According to ωB97M-V/SMD//B3LYP-D4, the oxidation of the Ge–H bond in the Ge cluster model Ge(GeH₃)₂F-H by H₂O₂ in aqueous solution (with 3 extra water molecules treated explicitly, 1 mol L⁻¹ etchant, oxidation via a multistep mechanism) (remark: this method missed its lab check; probably too high, as this functional overestimates saddles with a long O-O bond) has a G(TS2) − G(separated reactants) at 25 °C (TS2: H–O formation, Ge–H and O–O cleavage) of 144.5 kJ mol⁻¹.

At the r2SCAN-D4/SMD//B3LYP-D4 level, neutral Si–Ge bond hydrolysis in SiH(SiH₃)₂–GeH₃ (SiGe cluster model) in water (direct mechanism in pure water, no adduct, 3 extra explicit H2O) (remark: this method missed its lab check; in ωB97M-V/SMD it lies below a neighboring minimum, so is no barrier from that side) shows a G(TS2) − G(separated reactants) for H transfer at 25 °C of 124.7 kJ mol⁻¹.

At the ωB97M-V/C-PCM//B3LYP-D4 level, neutral Si–N hydrolysis of Si(OH)₃-NH₂ (Si3N4 cluster model) in water (microsolvated by 4 additional waters, in pure water, associative channel) (remark: this method missed its lab check; in ωB97M-V/SMD it lies below a neighboring minimum, so is no barrier from that side) shows a ΔG(TS2, 2 H transfers) vs. separated reactants at 25 °C of 48.7 kJ mol⁻¹.

At the ωB97M-V/C-PCM//B3LYP-D4 level, the aqueous cleavage of the Si-N bond of Si(NH2)3-NH2 (a cluster model of silicon nitride) by HO2⁻ (keeping its O-O bond) (with 3 extra explicit water molecules and 1 M etchant, via an associative route) (remark: this method missed its lab check; in ωB97M-V/SMD it lies below a neighboring minimum, so is no barrier from that side) shows a G(TS2) − G(separated reactants) for H transfer at 25 °C of 44.5 kJ mol⁻¹.

According to ωB97M-V/SMD//B3LYP-D4, Ge–O hydrolysis of SiGe oxide by liquid water (cluster model: Ge(OH)₂F-OSiH₃) (microsolvated by 3 additional waters, in pure water, associative channel) (remark: this method missed its lab check; in ωB97M-V/SMD it lies below a neighboring minimum, so is no barrier from that side) has a G(TS2) − G(separated reactants) for H transfer at 25 °C of 6.0 kJ mol⁻¹ and a ΔG(TS3, H transfer) vs. separated reactants at 25 °C of 15.6 kJ mol⁻¹.

At the r2SCAN-D4/SMD//B3LYP-D4 level, the aqueous cleavage of the B-N bond of B(OH)2-NHBH2 (a cluster model of boron nitride) by HF with H3O⁺ (reactants plus 3 explicit H2O, preformed etchant complex conc. 1 M, associative mechanism) (remark: this method missed its lab check; in ωB97M-V/SMD it lies below a neighboring minimum, so is no barrier from that side) shows a G(TS2) − G(separated reactants) for H transfer at 25 °C of 25.7 kJ mol⁻¹.

At the ωB97M-V/SMD//B3LYP-D4 level, the aqueous cleavage of the Si-Si bond of SiH-Si across the dimer of a nine-atom cage cut from Si(100) and capped with H (a cluster model of silicon) by HF (reactants plus 3 explicit H2O, etchant conc. 1 M, direct non-adduct route) (remark: this method missed its lab check; in ωB97M-V/SMD it lies below a neighboring minimum, so is no barrier from that side) shows a G(TS2) − G(separated reactants) for H transfer at 25 °C of 84.9 kJ mol⁻¹.

According to LC-ωPBE-D3(BJ)/SMD//B3LYP-D4, the aqueous cleavage of the Si-O bond of Si(OH)F2-OSiH3 (a cluster model of SiO2) by water (3 further explicit waters, in pure water, associative path) (remark: this method missed its lab check; in ωB97M-V/SMD it lies below a neighboring minimum, so is no barrier from that side) has a G(TS2) − G(separated reactants) for H transfer at 25 °C of 24.2 kJ mol⁻¹.

At the r2SCAN-D4/SMD//B3LYP-D4 level, the aqueous cleavage of the Si-O bond of Si-OH at a corner of the cage Si4O6, whose other corners bear H (a cluster model of SiO2) by HF with H3O⁺ (reactants plus 3 explicit H2O, preformed etchant complex conc. 1 M, associative mechanism) (remark: this method missed its lab check; in ωB97M-V/SMD it lies below a neighboring minimum, so is no barrier from that side) shows a G(TS2) − G(separated reactants) for H transfer at 25 °C of 30.7 kJ mol⁻¹.

At the PBE0-D3(BJ)/SMD//B3LYP-D4 level, the hydrolytic cleavage of the Si–N bond of Si(OH)₂-NH in the cyclic silicon nitride cluster Si(OH)₂NH(SiH₂NH) by aqueous acid (H₃O⁺) (with 3 extra explicit water molecules and 1 M etchant, via an associative route) (remark: this method missed its lab check; in ωB97M-V/SMD it lies below a neighboring minimum, so is no barrier from that side) shows a free energy of the second transition state (Si–N bond breaking and hydrogen transfer) with respect to the isolated reactants at 25 °C of -30.3 kJ mol⁻¹.

At the LC-ωPBE-D3(BJ)/SMD//B3LYP-D4 level, Si–Cl bond cleavage by F⁻ in SiH(SiH₃)₂–Cl (a cluster model of halogen-etched silicon) in aqueous solution (with 3 extra explicit water molecules and 1 M etchant, via an associative route) (remark: this method missed its lab check; no saddle was found, so a constrained structure stands in for it) shows a Gibbs free energy change ΔG on going from the separated reactants to the second TS (Si–Cl scission) at 25 °C of 12.4 kJ mol⁻¹.

According to ωB97M-V/SMD//B3LYP-D4, the H₃PO₄-facilitated rupture of the Si–N linkage Si(OH)₂-NH by H2O in a cyclic Si(OH)₂NH(SiH₂NH)₂ cluster model of silicon nitride under aqueous conditions (with 3 extra explicit water molecules and 1 M etchant, via an associative route) (remark: this method missed its lab check; in ωB97M-V/SMD it lies below a neighboring minimum, so is no barrier from that side) has a G(TS2) − G(separated reactants) for H transfer at 25 °C of 16.7 kJ mol⁻¹.

According to PBE0-D3(BJ)/SMD//B3LYP-D4, the breaking of the Ge-O bond of Ge(OH)₃-OH with HCl as the aqueous etchant (reactants plus 3 explicit H2O, preformed etchant complex conc. 1 M, associative mechanism) (remark: this method missed its lab check; in ωB97M-V/SMD it lies below a neighboring minimum, so is no barrier from that side) has a G(TS2) − G(separated reactants) for H transfer at 25 °C of 12.0 kJ mol⁻¹.

At the ωB97M-V/C-PCM//B3LYP-D4 level, hydrolytic Si–N scission by the acid H₃O⁺(aq) in a Si(NHSiH₃)(NH₂)₂-NH₂ cluster representing silicon nitride (with 3 extra explicit water molecules and 1 M etchant, via an associative route) (remark: this method missed its lab check; in ωB97M-V/SMD it lies below a neighboring minimum, so is no barrier from that side) shows a G(TS2) − G(separated reactants) for H transfer at 25 °C of -13.6 kJ mol⁻¹ and a Gibbs free energy change at 25 °C from the separated reactants to the third transition state (2 H transfers) of 0.4 kJ mol⁻¹.

At the ωB97M-V/SMD//B3LYP-D4 level, neutral Si–O bond hydrolysis in SiF₃–OSiH₃ (SiO₂ cluster model) in water (microsolvated by 3 additional waters, in pure water, associative channel) (remark: this method missed its lab check; in ωB97M-V/SMD it lies below a neighboring minimum, so is no barrier from that side) shows a G(TS2) − G(separated reactants) for H transfer at 25 °C of 8.8 kJ mol⁻¹.

At the r2SCAN-D4/SMD//B3LYP-D4 level, F⁻-induced Si–N bond scission in Si(OH)₃-NH₂ (a cluster representing silicon nitride) in water (no further explicit waters, etchant at 1 mol/L, associative path) (remark: this method missed its lab check; in ωB97M-V/SMD it lies below a neighboring minimum, so is no barrier from that side; with so few waters the separated reactants lie too high, so the etchant seems too reactive) shows a Gibbs free energy change ΔG on going from the separated reactants to the second TS (Si–N scission) at 25 °C of -30.0 kJ mol⁻¹.

According to ωB97M-V/SMD//B3LYP-D4, the wet-chemical oxidation of the Si-C bond in a SiOCH low-k dielectric (Si(OH)₃-CH₃ cluster) by aqueous H₂SO₅ (1 mol dm⁻³ preassociated etchant, 3 further water molecules treated explicitly, oxidation in more than one elementary step) (remark: this method missed its lab check; probably too high, as this functional overestimates saddles with a long O-O bond) has a Gibbs energy of the second transition state relative to the separated reactants (C-O forms, Si-C breaks, O-O breaks and 2 H transfers, 25 °C) of 162.0 kJ/mol.

At the PBE0-D3(BJ)/SMD//B3LYP-D4 level, aqueous Si–N bond cleavage in Si(NHSiH₃)(NH₂)₂-NH₂ (Si3N4 cluster model) by H2O with the assistance of H₃PO₄ (with 3 extra explicit water molecules and 1 M etchant, via an associative route) (remark: this method missed its lab check; in ωB97M-V/SMD it lies below a neighboring minimum, so is no barrier from that side) shows a ΔG(TS2, 2 H transfers) vs. separated reactants at 25 °C of -32.7 kJ mol⁻¹.

According to LC-ωPBE-D3(BJ)/SMD//B3LYP-D4, the aqueous cleavage of the Si-N bond of Si(NH2)2(OH)-NHSiH3 (a cluster model of silicon nitride) by water (helped by acetic acid) (with 3 extra explicit water molecules and 1 M etchant, via an associative route) (remark: this method missed its lab check; in ωB97M-V/SMD it lies below a neighboring minimum, so is no barrier from that side) has a G(TS2) − G(separated reactants) for H transfer at 25 °C of -2.9 kJ mol⁻¹ and a G(TS5) − G(separated reactants) for H transfer at 25 °C of -23.0 kJ mol⁻¹.

According to r2SCAN-D4/SMD//B3LYP-D4, the aqueous hydrolysis of the silicon model compound Si(SiH₃)₃-SiH₃ at the Si-Si bond (direct mechanism in pure water, no adduct, 3 extra explicit H2O) (remark: this method missed its lab check; in ωB97M-V/SMD it lies below a neighboring minimum, so is no barrier from that side) has a ΔG(TS2, 2 H transfers) vs. separated reactants at 25 °C of 124.6 kJ mol⁻¹.

According to PBE0-D3(BJ)/SMD//B3LYP-D4, the breaking of the Ge-O bond in a cluster model of GeO₂, GeCl₂(OH)-OGeH₃, on reaction with HCl in the aqueous phase (reactants plus 3 explicit H2O, preformed etchant complex conc. 1 M, associative mechanism) (remark: this method missed its lab check; in ωB97M-V/SMD it lies below a neighboring minimum, so is no barrier from that side) has a G(TS2) − G(separated reactants) for H transfer at 25 °C of 27.0 kJ mol⁻¹.

At the LC-ωPBE-D3(BJ)/SMD//B3LYP-D4 level, the aqueous cleavage of the In-P bond of In(OH)2(H2O)-PH2 (a cluster model of InP) by water (3 further explicit waters, in pure water, hydrolysis) (remark: this method missed its lab check; no saddle was found, so a constrained structure stands in for it; includes the metal's uptake of water; the metal may hold too few waters) shows a Gibbs free energy change ΔG on going from the separated reactants to the second TS (In–P scission) at 25 °C of 95.3 kJ mol⁻¹.

At the PBE0-D3(BJ)/SMD//B3LYP-D4 level, NH₃-mediated Si–N bond cleavage in the Si(NH₂)₃-N(SiH₃)₂ cluster model of SiN_x in water (with 3 extra explicit water molecules and 1 M etchant, via an associative route) (remark: this method missed its lab check; in ωB97M-V/SMD it lies below a neighboring minimum, so is no barrier from that side) shows a free energy of the second transition state (formation of the Si–N bond) relative to the isolated reactants at 25 °C of 68.3 kJ mol⁻¹.

According to r2SCAN-D4/SMD//B3LYP-D4, the breaking of the In-P bond in a cluster model of InP, In(OH)₂(H₂O)-PH₂, on reaction with HF in the aqueous phase (3 additional explicit water molecules, 1 M etchant, pathway in which the metal first binds the incoming group) (remark: this method missed its lab check; no saddle was found, so a constrained structure stands in for it; includes the metal's uptake of water; the metal may hold too few waters) has a free energy of the second transition state (formation of the In–F bond) relative to the isolated reactants at 25 °C of 31.1 kJ mol⁻¹.